Formula & Symmetry & Case & Theory & Result \\
\hline
AgCuAl & Imm2 & under uniaxial strain of +1% in the [001] direction & DFT (r2SCAN) & electronic DOS in a window of about ±0.2 eV centered on the Fermi energy 0.218 states/eV per atom; ⟨v_F⟩ 11.48 10⁵ m/s \\
NiC3P4 & I-42m & - & MACE-MPA-0 (machine-learned potential) & atomic volume 11.4 Å3/atom \\